First-principles data

Within DFT (r2SCAN), a Zn atom (bonded to 4 O; to 5 O without the defect; 2.58 Å from the defect) at interstitial H (charge -1; as a hydroxyl; nearest metals Zn at 2.6 Å, Ga at 2.7 Å, In at 2.7 Å, Zn at 2.8 Å and Ga at 2.8 Å) in a-InGaZnO4 (remark: not checked against measurements; a learned potential made the glass; metals trap two of the electrons, and in HSE06 such forms are almost never as stable as charge +1; without the cell's charged background, about 0.2 eV higher per unit of positive charge; with the core hole its sign may differ) is found to have an initial-state ΔBE(Zn 1s) vs. the Zn mean in the defect-free film of 0.02 eV and an initial-state Zn 1s core-level shift (CLS) from the same atom's binding energy in the pristine structure of -0.07 eV.